First-principles data

| crystal | space group | system | method | remark | computed E_gap [eV] |
|---|---|---|---|---|---|
| Al₄NPAs₂ | P-42m | under biaxial strain of -2% in the (001) plane | MS2 | doubtful: the gap is so narrow that the bands may be crossed or inverted | 0.02 |
| GaAl₅SbAs₅ | P3m1 | (0001) plane strained biaxially by -4.5%, remaining dimensions unchanged | TASK | - | 0.91 |
| V4Mn2Ir5Ru | I4/mmm | - | HISS | - | 0.00 |
| Lu₂CuAl₃ | P3m1 | keeping the Y₂CuAl₃ lattice | hybrid DFT (HSE06) | - | 0.00 |